Simulation summary

Au2 Mo1 Pd9 in P4/mmm was studied in r²SCAN, where its shear modulus G equals 55.8 GPa, its E-modulus equals 152 GPa, its Poisson's ratio equals 0.36, its density ρ equals 13.1 g/cm³, its hydrostatic bulk modulus equals 185 GPa and its universal anisotropy index A^U equals 1.2.
Within r²SCAN, Ag1 Ga2 Sr5 in I4/mcm is found to have a shear modulus G of 10.1 GPa, an E-modulus of 26.6 GPa, a Poisson's ratio of 0.32, a density ρ of 3.98 g/cm³, a hydrostatic bulk modulus of 24.1 GPa and a universal anisotropy index A^U of 1.6.
Within r²SCAN, Cu2 Eu1 Sn2 in C2/m is found to have a shear modulus G of 35.0 GPa, an E-modulus of 90.0 GPa, a Poisson's ratio of 0.28, a density ρ of 7.97 g/cm³, a hydrostatic bulk modulus of 69.3 GPa and a universal anisotropy index A^U of 0.64.
Li2 Nb1 O6 Ta1 in P4mm was studied in r²SCAN, where its shear modulus G equals 68.5 GPa, its E-modulus equals 176 GPa, its Poisson's ratio equals 0.28, its density ρ equals 5.13 g/cm³, its hydrostatic bulk modulus equals 130 GPa and its universal anisotropy index A^U equals 1.3.